Calculated properties

EuAgSeF [P4/nmm], +2% uniaxial deformation along [110]; PBEsol; net magnetic moment μ 1.74 μB/atom
manganese monotelluride [Cmc2₁], ε_biax = -1.2% in the (100) plane; AM05+U; net magnetic moment μ 0.00 μB/atom
double perovskite barium manganese tungstate; PBEsol+U (remark: not the ground state); net magnetic moment μ 0.50 μB/atom
FePt₅ [Cmmm]; r2SCAN; net magnetic moment μ 0.86 μB/atom
FeCo2Ni5 [P2/m]; mBEEF; net magnetic moment μ 1.25 μB/atom
FeCoSn4 [I422]; WC; net magnetic moment μ 0.34 μB/atom
Nb₂CrMn [Fm-3m], constrained to the Nb₂CrRu lattice; LDA; net magnetic moment μ 0.00 μB/atom
NiPtCuAl [Pmmm], constrained to the AgPtCuAl lattice; PBEsol; net magnetic moment μ 0.00 μB/atom